amorphous InGaZnO4 with 6.9 OH per nm², B atom (bonded to 3 Cl, and to O of the surface) of intact adsorbed BCl3, coverage 0.86 per nm²; HSE06 ΔSCF on r2SCAN+rVV10 geometries (remark: not checked against measurements; one small patch, and a learned potential made the glass; the surface is metastable, as it has a lower form; a bond of the surface opens); core-level B 1s binding-energy shift (relative to B bonded to 3 Cl in gaseous BCl3): -2.47 eV
BN in F-43m, interstitial B, charge -1, atom: B with 1 N at 1.32 Å and 2 B at 1.52 to 1.53 Å, part of the defect; PBEsol ΔSCF on r2SCAN geometries (remark: such values missed their lab check, which had only other elements; less sure, as charge may have moved towards the hole); core-level B 1s binding-energy shift (relative to the perfect crystal): -5.10 eV
low quartz (silicon(IV) oxide), pair made of a tin dopant on a silicon site and a boron dopant on a silicon site (SnSi–BSi), charge -1, atom: B with 4 O at 1.46 to 1.48 Å, part of the defect; HSE06 ΔSCF on r2SCAN geometries (remark: such values missed their lab check, which had only other elements); core-level B 1s binding-energy shift (relative to B on Si's site at charge -1): -0.21 eV
clean C54-TiSi2(001), B atom (bonded to 4 H and B) of intact adsorbed B2H6, coverage 0.64 × 10¹⁴ cm⁻²; r2SCAN ΔSCF on r2SCAN+rVV10 geometries (remark: not checked against measurements; the thin slab distorts; the surface is metastable, as it has a lower form; at best metastable, as a reacted form is lower; a charge-transfer final state, so the main line may lie higher); core-level B 1s binding-energy shift (relative to B bonded to 4 H and B in gaseous B2H6, after adding the adsorbate-free surface's work function): -3.51 eV; final-state (screening) part of the B 1s shift (relative to B bonded to 4 H and B in gaseous B2H6, after adding the adsorbate-free surface's work function): -3.64 eV
β-Si3N4(0001) slab terminated by 6.0 NH2 and 6.0 NH per square nanometer of surface, B atom (in BCl2; bonded to 2 Cl, and to N of the surface) of the adsorbed product of the step N-H* + BCl3 → N-BCl2* + HCl, coverage 0.67 × 10¹⁴ cm⁻²; PBEsol ΔSCF on r2SCAN+rVV10 geometries (remark: not checked against measurements; the product may have lower forms; less sure, as electrons probably drifted into a level that the hole pulls down); core-level B 1s binding-energy shift (relative to B bonded to 3 Cl in gaseous BCl3): -3.78 eV
pristine p(2×2)-reconstructed Si(100) with buckled dimers, B atom (bonded to 3 H, and to 2 Si of the surface) of intact adsorbed BH3, coverage 0.85 × 10¹⁴ cm⁻²; r2SCAN ΔSCF on r2SCAN+rVV10 geometries (remark: not checked against measurements; partly dissociated, with a bond stretched by over 18%); core-level B 1s binding-energy shift (relative to B bonded to 3 H in gaseous BH3): -4.34 eV; initial-state part of the B 1s shift (relative to B bonded to 3 H in gaseous BH3): -0.15 eV; final-state (screening) part of the B 1s shift (relative to B bonded to 3 H in gaseous BH3): -4.19 eV
NiSi(010) (clean surface, Pnma indexing, b = shortest axis), B atom (in B2H5; bonded to 4 H and B) of reacted B2H6 (split into B2H5 (on Ni and Si) and H (on Si)), coverage 0.89 × 10¹⁴ cm⁻²; PBEsol ΔSCF on r2SCAN+rVV10 geometries (remark: not checked against measurements; the thin slab distorts; the surface is metastable, as it has a lower form; other products may be lower); core-level B 1s binding-energy shift (relative to B bonded to 4 H and B in gaseous B2H6, after adding the adsorbate-free surface's work function): -2.91 eV
4H-carborundum, pair made of a boron dopant on a silicon site and a boron dopant on a silicon site (BSi–BSi), 4H polytype, charge 0, on the Si site with 4 C at 1.89 to 1.90 Å, atom: B with 4 C at 1.60 to 1.98 Å, part of the defect; r2SCAN ΔSCF (remark: such values missed their lab check, which had only other elements); core-level B 1s binding-energy shift (relative to B on Si's site at charge -1): 0.46 eV; initial-state part of the B 1s shift (relative to B on Si's site at charge -1): 0.39 eV; final-state (screening) part of the B 1s shift (relative to B on Si's site at charge -1): 0.07 eV
bare Cu(111), B atom (bonded to 3 H, and to 3 Cu of the surface) of intact adsorbed BH3, coverage 1.14 per nm²; r2SCAN ΔSCF on r2SCAN+rVV10 geometries (remark: not checked against measurements); core-level B 1s binding-energy shift (relative to B bonded to 3 H in gaseous BH3, after adding the adsorbate-free surface's work function): -5.21 eV; initial-state part of the B 1s shift (relative to B bonded to 3 H in gaseous BH3, after adding the adsorbate-free surface's work function): 0.03 eV; final-state (screening) part of the B 1s shift (relative to B bonded to 3 H in gaseous BH3, after adding the adsorbate-free surface's work function): -5.24 eV
bare NiAl(110), B atom (in B2H5; bonded to 3 H and B, and to Ni and Al of the surface) of reacted B2H6 (split into B2H5 (on Al and Ni) and H (on Ni)), coverage 1.08 per nm²; RPBE ΔSCF on r2SCAN+rVV10 geometries (remark: not checked against measurements; other products may be lower); core-level B 1s binding-energy shift (relative to B bonded to 4 H and B in gaseous B2H6, after adding the adsorbate-free surface's work function): -3.35 eV
germanium (Ge), pair made of substitutional boron and substitutional arsenic (BGe–AsGe), at the measured lattice, charge 0, atom: B with 3 Ge at 2.15 Å and 1 As at 2.18 Å, part of the defect; r2SCAN ΔSCF (remark: such values missed their lab check, which had only other elements; one k-point can split like atoms by about 0.3 eV); core-level B 1s binding-energy shift (relative to B on Ge's site at charge -1): 0.65 eV; initial-state part of the B 1s shift (relative to B on Ge's site at charge -1): 0.64 eV; final-state (screening) part of the B 1s shift (relative to B on Ge's site at charge -1): 0.01 eV
sinoite (disilicon dinitride oxide), pair made of an oxygen vacancy and a boron dopant on a silicon site (VO–BSi), charge -1, atom: B with 3 N at 1.49 to 1.50 Å, part of the defect; PBEsol ΔSCF on r2SCAN geometries (remark: such values missed their lab check, which had only other elements); core-level B 1s binding-energy shift (relative to B on Si's site at charge -1): -0.52 eV